{"formula": "HgCdO₂(11-1) [C2/m] on top of InTaO₄(11-1) [P2/c]", "xc": "r2SCAN+rVV10 with HSE06 band edges", "valence offset (film less substrate) [eV]": 0.96, "conduction offset (film less substrate) [eV]": -2.54}
{"formula": "Ta₄N₅(001) [I4/m]/SiO₂(001) [P4₁2₁2] interface", "xc": "r2SCAN+rVV10 with HSE06 band edges", "remark": "this method failed a lab check: a barrier's change between two metals on one substrate", "electron barrier [eV]": 2.46, "hole barrier [eV]": 5.10}